Computed values

r²SCAN with semicore states run on underdense amorphous InGaZnO4 of density 5.53 g/cm³, O atom (bonded to 1 In and 2 Ga at 1.86 to 2.06 Å), quenched structure 3, no defects (remark: such values missed their lab check; a learned potential made the glass) finished: ¹⁷O quadrupole coupling constant (C_Q) = 4.33 MHz